Simulation summary

formula & symmetry & method & result \\
\hline
Ca3BrCl5 & Cmmm & r²SCAN+rVV10 & field gradient Vzz (Br) -9.79 ×10²¹ V/m²; field gradient's asymmetry (Br) 0.73; quadrupole coupling size (Br) 73.1 MHz; highest NQR line (Br) 39.7 MHz \\
C14H14O2S2 & P-1 & r²SCAN+rVV10 & electron density of states mass 8.2 m_e; effective density of conduction states at 300 K 5.9e+20 per cm³; distance to the next conduction band 0.84 eV; hole mass 3.6 m_e; hole density of states mass 4.1 m_e; effective density of valence states at 300 K 2.1e+20 per cm³ \\
Sr2YCu2AlO7 & Ima2 & r²SCAN+U & electrons per atom (filled shells, O 2p) 5.2; band centre from the valence band top (filled shells, O 2p) -2.57 eV \\
Sr2IrZn2 & C2/m & r2SCAN & volume 25.5 Å³ per atom \\
Ba4SI4 & C2/m & r²SCAN+rVV10 & states at the Fermi level per eV per atom of its element (Ba 5d) 1.05; states at the Fermi level per eV per atom of its element (S 3p) 0.037; states at the Fermi level per eV per atom of its element (I 5p) 0.049 \\
TaNb2W & P2/m & r2SCAN & shear modulus 50.3 GPa; Young's modulus 140 GPa; Poisson ratio 0.39; density 13.2 g/cm³; hydrostatic bulk modulus 213 GPa; universal anisotropy index 0.48 \\
Pd3Au & Pmmn & r2SCAN & nearest neighbours (Pd–Pd) 2.76 Å; nearest neighbours (Pd–Au) 2.78 Å \\
InSbSe & Cm & r²SCAN+rVV10 & hole mass (at 4° from the normal to the bc plane) 0.34 m_e; hole mass (at 4° from c) 0.75 m_e; hole mass (along b) 2.2 m_e \\
YMgZnGa & F-43m & r2SCAN & unscreened plasma energy of free electrons 4.44 eV; lowest plasmon 13.10 eV; sunlight absorbed by an opaque piece 35 %; daylight through a 10 nm film 16 %; mean interband ε2 from 800 to 2500 nm 53 \\
Co5GaAl2B2 & P4/mbm & r2SCAN & quadrupole coupling size (Al) 3.64 MHz; highest NQR line (Al) 1.03 MHz; field gradient Vzz (B) -0.55 ×10²¹ V/m²; field gradient's asymmetry (B) 0.61; quadrupole coupling size (B) 0.536 MHz; highest NQR line (B) 0.284 MHz \\
LuOBr & R-3m & r²SCAN+rVV10 & distance to the next valence band 0.00 eV \\
MnPdCu4 & C2/m & r2SCAN & site moments (Mn) 3.99 μB; site moments (Pd) 0.13 μB \\